DFT results

Within ωB97M-V/SMD//B3LYP-D4 with 12 explicit outer waters, the reaction of [WO(O2)2(OH)2]²⁻ with H2O2 in water to give [WO(O2)3]²⁻ plus 2 H2O (ligand, in any protonation state: peroxide) (remark: not checked against measurements, and ωB97M-V/SMD's mean absolute error on binding constants is 1.8 log units) is found to have a common logarithm of the reaction equilibrium constant at 25 °C of 4.1 and a ΔG° of reaction at 25 °C of -23.6 kJ mol⁻¹.
the binding of neutral C2H5NO2 to [Hf(C2H5NO2)(OH)4(H2O)] in water yielding [Hf(C2H4NO2)2(OH)2(H2O)] and 2 H2O (ligand, in any protonation state: glycinate) was studied in DLPNO-CCSD(T)/CBS//B3LYP-D4 plus ωB97M-V/SMD solvation with no outer waters (remark: not checked against measurements, and ωB97M-V/SMD's mean absolute error on binding constants is 8.1 log units), where its common logarithm of the reaction equilibrium constant at 25 °C equals 7.4.
Within r2SCAN-D4/SMD//B3LYP-D4 with 12 explicit outer waters, the binding of neutral C2H6O2 to [Hf(OH)4(H2O)2] in water yielding [Hf(C2H5O2)(OH)3(H2O)] and 2 H2O (ligand, in any protonation state: ethylene glycol) (remark: not checked against measurements, and ωB97M-V/SMD's mean absolute error on binding constants is 1.8 log units) is found to have a common logarithm of the reaction equilibrium constant at 25 °C of 2.2.
Within PBE0-D3(BJ)/SMD//B3LYP-D4 with 12 explicit outer waters, the aqueous equilibrium [Hf(OH)4(H2O)2] + Cl⁻ + H⁺ ⇌ [HfCl(OH)3(H2O)2] + H2O (remark: not checked against measurements, and ωB97M-V/SMD's mean absolute error on binding constants is 1.8 log units) is found to have a common logarithm of the reaction equilibrium constant at 25 °C of 2.8.
Within PBE0-D3(BJ)/SMD//B3LYP-D4 with 12 explicit outer waters, the exchange reaction HF + [MoOF(OH)3]⁻ ⇌ H2O + [MoOF2(OH)2]⁻ in aq. solution (remark: not checked against measurements, and ωB97M-V/SMD's mean absolute error on binding constants is 1.8 log units) is found to have a common logarithm of the reaction equilibrium constant at 25 °C of 4.3.
Within PBE0-D3(BJ)/SMD//B3LYP-D4 with no outer waters, the aqueous equilibrium [SiO(OH)3]⁻ + C2H4O2 ⇌ [Si(C2H3O2)(OH)4]⁻ (ligand, in any protonation state: acetate) (remark: not checked against measurements, and ωB97M-V/SMD's mean absolute error on binding constants is 8.1 log units) is found to have a common logarithm of the reaction equilibrium constant at 25 °C of 0.9.
Within PBE0-D3(BJ)/SMD//B3LYP-D4 with no outer waters, the binding of neutral C3H6O3 to [Ti(OH)4(H2O)2] in water yielding [Ti(C3H4O3)(OH)2(H2O)2] and 2 H2O (ligand, in any protonation state: L-lactate) (remark: not checked against measurements, and ωB97M-V/SMD's mean absolute error on binding constants is 8.1 log units) is found to have a common logarithm of the reaction equilibrium constant at 25 °C of 9.5.
Within PBE0-D3(BJ)/SMD//B3LYP-D4 with 12 explicit outer waters, the aqueous equilibrium [NbO(OH)4(H2O)]⁻ + C6H8O7 ⇌ [Nb(C6H5O7)(OH)3]⁻ + 3 H2O (ligand, in any protonation state: citrate) (remark: not checked against measurements, and ωB97M-V/SMD's mean absolute error on binding constants is 1.8 log units) is found to have a common logarithm of the reaction equilibrium constant at 25 °C of 12.8.
Within r2SCAN-D4/SMD//B3LYP-D4 with 12 explicit outer waters, the binding of neutral C2H5NO2 to [Zr(OH)4(H2O)2] in water yielding [Zr(C2H4NO2)(OH)3(H2O)] and 2 H2O (ligand, in any protonation state: glycinate) (remark: not checked against measurements, and ωB97M-V/SMD's mean absolute error on binding constants is 1.8 log units) is found to have a common logarithm of the reaction equilibrium constant at 25 °C of -0.4.
the reaction of [Hf(OH)6]²⁻ with C3H4O4 in water to give [Hf(C3H2O4)(OH)4]²⁻ plus 2 H2O (ligand, in any protonation state: malonate) was studied in PBE0-D3(BJ)/SMD//B3LYP-D4 with no outer waters (remark: not checked against measurements, and ωB97M-V/SMD's mean absolute error on binding constants is 8.1 log units), where its common logarithm of the reaction equilibrium constant at 25 °C equals 22.3.
the uptake of H⁺ and Cl⁻ ions by the [TaOCl(OH)3(H2O)]⁻ anion in aqueous medium to form [TaCl2(OH)4]⁻ plus H2O was studied in ωB97M-V/SMD//B3LYP-D4 with no outer waters and a literature proton hydration energy (remark: not checked against measurements, and ωB97M-V/SMD's mean absolute error on binding constants is 8.1 log units), where its common logarithm of the reaction equilibrium constant at 25 °C equals 6.4 and its ΔG° of reaction at 25 °C equals -36.7 kJ mol⁻¹.
the solution-phase equilibrium H2O2 + [Zr(OH)2(H2O)6]²⁺ ⇌ [Zr(O2)(H2O)6]²⁺ + 2 H2O (solvent: water) (ligand, in any protonation state: peroxide) was studied in ωB97M-V/SMD//B3LYP-D4 with no outer waters (remark: not checked against measurements, and ωB97M-V/SMD's mean absolute error on binding constants is 8.1 log units), where its common logarithm of the reaction equilibrium constant at 25 °C equals 5.5 and its ΔG° of reaction at 25 °C equals -31.3 kJ mol⁻¹.
Within ωB97M-V/C-PCM//B3LYP-D4 with no outer waters, the exchange reaction H2O2 + [CrO2(O2)(OH)]⁻ ⇌ H2O + [CrO(O2)2(OH)]⁻ in aq. solution (ligand, in any protonation state: peroxide) (remark: not checked against measurements, and ωB97M-V/SMD's mean absolute error on binding constants is 8.1 log units) is found to have a common logarithm of the reaction equilibrium constant at 25 °C of 3.1.
the uptake of H⁺ and Cl⁻ ions by the [VO2Cl(OH)]⁻ anion in aqueous medium to form [VO2Cl2]⁻ plus H2O was studied in DLPNO-CCSD(T)/CBS//B3LYP-D4 plus ωB97M-V/SMD solvation with no outer waters and a literature proton hydration energy (remark: not checked against measurements, and ωB97M-V/SMD's mean absolute error on binding constants is 8.1 log units; a large T1 diagnostic), where its common logarithm of the reaction equilibrium constant at 25 °C equals 9.7.
Within PBE0-D3(BJ)/SMD//B3LYP-D4 with no outer waters, the aqueous-phase ligand exchange between [VO(OH)3] and C2H5NO2 yielding [VO2(C2H4NO2)(H2O)] + H2O (ligand, in any protonation state: glycinate) (remark: not checked against measurements, and ωB97M-V/SMD's mean absolute error on binding constants is 8.1 log units) is found to have a common logarithm of the reaction equilibrium constant at 25 °C of 0.0.
the aqueous equilibrium [Hf(OH)6]²⁻ + HF ⇌ [HfF(OH)5]²⁻ + H2O was studied in r2SCAN-D4/SMD//B3LYP-D4 with 12 explicit outer waters (remark: not checked against measurements, and ωB97M-V/SMD's mean absolute error on binding constants is 1.8 log units; a structure keeps a stray imaginary mode), where its common logarithm of the reaction equilibrium constant at 25 °C equals 8.6.
the aqueous-phase ligand exchange between [HfF2(OH)2(H2O)2] and HF yielding [HfF3(OH)(H2O)2] + H2O was studied in ωB97M-V/SMD//B3LYP-D4 with 12 explicit outer waters (remark: not checked against measurements, and ωB97M-V/SMD's mean absolute error on binding constants is 1.8 log units), where its common logarithm of the reaction equilibrium constant at 25 °C equals 10.1 and its ΔG° of reaction at 25 °C equals -57.9 kJ mol⁻¹.
Within r2SCAN-D4/SMD//B3LYP-D4 with no outer waters, the reaction [Ge(HO2)(OH)5]²⁻ + H2O2 ⇌ [Ge(HO2)2(OH)4]²⁻ + H2O in aqueous solution (ligand, in any protonation state: peroxide) (remark: not checked against measurements, and ωB97M-V/SMD's mean absolute error on binding constants is 8.1 log units) is found to have a common logarithm of the reaction equilibrium constant at 25 °C of 4.4.
the binding of neutral C2H5NO2 to [NbO(OH)3(H2O)2] in water yielding [NbO(C2H4NO2)(OH)2(H2O)] and 2 H2O (ligand, in any protonation state: glycinate) was studied in ωB97M-V/SMD//B3LYP-D4 with 12 explicit outer waters (remark: not checked against measurements, and ωB97M-V/SMD's mean absolute error on binding constants is 1.8 log units), where its common logarithm of the reaction equilibrium constant at 25 °C equals 1.1 and its ΔG° of reaction at 25 °C equals -6.0 kJ mol⁻¹.
Within PBE0-D3(BJ)/SMD//B3LYP-D4 with 12 explicit outer waters, the aqueous equilibrium [Ge(OH)6]²⁻ + C2H4O2 ⇌ [Ge(C2H3O2)(OH)5]²⁻ + H2O (ligand, in any protonation state: acetate) (remark: not checked against measurements, and ωB97M-V/SMD's mean absolute error on binding constants is 1.8 log units) is found to have a common logarithm of the reaction equilibrium constant at 25 °C of 4.8.
the aqueous speciation reaction [As(OH)3] + Cl⁻ + H⁺ = [AsCl(OH)2] + H2O was studied in r2SCAN-D4/SMD//B3LYP-D4 with 12 explicit outer waters (remark: not checked against measurements, and ωB97M-V/SMD's mean absolute error on binding constants is 1.8 log units; a structure keeps a stray imaginary mode), where its common logarithm of the reaction equilibrium constant at 25 °C equals -3.9.
the reaction [TiOF2(OH)2]²⁻ + HF ⇌ [TiOF3(OH)]²⁻ + H2O in aqueous solution was studied in ωB97M-V/SMD//B3LYP-D4 with 12 explicit outer waters (remark: not checked against measurements, and ωB97M-V/SMD's mean absolute error on binding constants is 1.8 log units), where its common logarithm of the reaction equilibrium constant at 25 °C equals 7.2 and its ΔG° of reaction at 25 °C equals -41.0 kJ mol⁻¹.
Within LC-ωPBE-D3(BJ)/SMD//B3LYP-D4 with no outer waters, the aqueous-phase ligand exchange between [VOF2(OH)(H2O)2] and HF yielding [VOF3(H2O)2] + H2O (remark: not checked against measurements, and ωB97M-V/SMD's mean absolute error on binding constants is 8.1 log units) is found to have a common logarithm of the reaction equilibrium constant at 25 °C of 4.8.
Within PBE0-D3(BJ)/SMD//B3LYP-D4 with no outer waters, the aqueous-phase ligand exchange between [Ti(OH)4(H2O)2] and CH4N2O yielding [TiO(CH4N2O)(OH)2(H2O)2] + H2O (ligand, in any protonation state: urea) (remark: not checked against measurements, and ωB97M-V/SMD's mean absolute error on binding constants is 8.1 log units) is found to have a common logarithm of the reaction equilibrium constant at 25 °C of 0.7.
the aqueous-phase ligand exchange between [TaO(OH)3(H2O)2] and C2H4O2 yielding [Ta(C2H3O2)(OH)4(H2O)] + H2O (ligand, in any protonation state: acetate) was studied in DLPNO-CCSD(T)/CBS//B3LYP-D4 plus ωB97M-V/SMD solvation with no outer waters (remark: not checked against measurements, and ωB97M-V/SMD's mean absolute error on binding constants is 8.1 log units), where its common logarithm of the reaction equilibrium constant at 25 °C equals -0.3.
Within r2SCAN-D4/SMD//B3LYP-D4 with 12 explicit outer waters, the aqueous equilibrium [Ge(C3H3O4)(OH)3(H2O)] + C3H4O4 ⇌ [Ge(C3H2O4)2(H2O)2] + 2 H2O (ligand, in any protonation state: malonate) (remark: not checked against measurements, and ωB97M-V/SMD's mean absolute error on binding constants is 1.8 log units) is found to have a common logarithm of the reaction equilibrium constant at 25 °C of 3.9.
the reaction of [Hf(OH)6]²⁻ with C6H8O7 in water to give [Hf(C6H5O7)(OH)3]²⁻ plus 3 H2O (ligand, in any protonation state: citrate) was studied in ωB97M-V/SMD//B3LYP-D4 with 12 explicit outer waters (remark: not checked against measurements, and ωB97M-V/SMD's mean absolute error on binding constants is 1.8 log units; a structure keeps a stray imaginary mode), where its common logarithm of the reaction equilibrium constant at 25 °C equals 19.0 and its ΔG° of reaction at 25 °C equals -108.3 kJ mol⁻¹.
the exchange reaction HF + [CrOF4(OH)]⁻ ⇌ H2O + [CrOF5]⁻ in aq. solution was studied in ωB97M-V/SMD//B3LYP-D4 with 12 explicit outer waters plus a DLPNO-CCSD(T) correction found without them (remark: not checked against measurements, and ωB97M-V/SMD's mean absolute error on binding constants is 1.8 log units; a large T1 diagnostic; a relaxation didn't converge; a species often fell apart among outer waters), where its common logarithm of the reaction equilibrium constant at 25 °C equals -9.5.
Within DLPNO-CCSD(T)/CBS//B3LYP-D4 plus ωB97M-V/SMD solvation with no outer waters, the aqueous equilibrium [VOF(OH)(H2O)3]⁺ + HF ⇌ [VOF2(H2O)3]⁺ + H2O (remark: not checked against measurements, and ωB97M-V/SMD's mean absolute error on binding constants is 8.1 log units) is found to have a common logarithm of the reaction equilibrium constant at 25 °C of 0.4.
Within PBE0-D3(BJ)/SMD//B3LYP-D4 with no outer waters, the aqueous equilibrium [MoO3(OH)]⁻ + C4H6O6 ⇌ [MoO2(C4H4O6)(OH)(H2O)]⁻ (ligand, in any protonation state: L-tartrate) (remark: not checked against measurements, and ωB97M-V/SMD's mean absolute error on binding constants is 8.1 log units) is found to have a common logarithm of the reaction equilibrium constant at 25 °C of 1.9.
the aqueous equilibrium [SiO(OH)3]⁻ + C2H4O3 ⇌ [Si(C2H2O3)(OH)3]⁻ + H2O (ligand, in any protonation state: glycolate) was studied in ωB97M-V/SMD//B3LYP-D4 with 12 explicit outer waters plus a DLPNO-CCSD(T) correction found without them (remark: not checked against measurements, and ωB97M-V/SMD's mean absolute error on binding constants is 1.8 log units), where its common logarithm of the reaction equilibrium constant at 25 °C equals 4.7.
Within PBE0-D3(BJ)/SMD//B3LYP-D4 with no outer waters and a literature proton hydration energy, the aqueous equilibrium [TaO(OH)3(H2O)2] + HSO3⁻ + H⁺ ⇌ [Ta(SO3)(OH)3(H2O)] + 2 H2O (ligand, in any protonation state: sulfite) (remark: not checked against measurements, and ωB97M-V/SMD's mean absolute error on binding constants is 8.1 log units) is found to have a common logarithm of the reaction equilibrium constant at 25 °C of 10.6.